Crystal  Space group  Case  Theory  Result
TiPtSe2Te2  -  sheet, +4% uniaxial strain along a shortest lattice vector  r²SCAN  transverse strain in the plane -0.710 %
IrCo2Ni  P3m1  -  PBE  volume 12.1 Å³/atom